PbCl2-type ytterbium(II) hydride, (100) face, 11.3 Å thick by HSE06 (remark: 4f levels left out) => theoretical energy band gap 4.13 eV